Simulation summary

clean W(110) surface, surface W atom (bonded to 10 W, and to N and C of the adsorbate; 0.1 Å above the adsorbate-free surface's top heavy atom) beside reacted Zr(NMe2)4 (split into C8H23N4Zr (on W) and H (on W)), coverage 0.88 per nm² by r2SCAN on r2SCAN+rVV10 geometries (remark: other products may be lower) -> atoms-in-molecules (AIM) charge on W in the ground state 0.28 e, Bader charge of W with the core hole (hole charge included) -0.27 e